First-principles data

crystal; space group; theory; mixing enthalpy with respect to P4mm CsRbMg2P2 and P4mm CsRbCd2P2 [meV per atom]
CsRbMgCdP2; Pmm2; PET-MAD-S 1.6 (machine-learned potential); -9.678